Within rev-vdW-DF2, Ag2TiCl6 (space group R-3) is found to have a bulk elastic modulus of 25 GPa.